How well do first-principles methods describe hydroxylherderite (CaBe(PO4)(OH))?

Density: calculated: r²SCAN 2.97 g/cm³ | measured: 2.94 g/cm³ (hydroxyl-herderite, calculated from unit cell, X-ray cell); 2.95 g/cm³ (hydroxyl-herderite); 3 g/cm³ (hydroxylherderite, X-ray)